{"formula": "InGaZnO4 in a low-density amorphous state at 4.75 g/cm³", "case": "O atom (bonded to 1 In and 2 Ga; 3.20 Å from the defect) at an O vacancy (charge 0; the missing O was bonded to 1 In, 2 Ga and 1 Zn; nearest metals Ga at 1.6 Å, In at 2.1 Å, Ga at 2.2 Å, Zn at 2.5 Å and Ga at 2.9 Å)", "xc": "DFT (r2SCAN)", "remark": "such values missed their lab check; a learned potential made the glass", "C_Q(¹⁷O) [MHz]": 5.02, "η_Q": 0.35}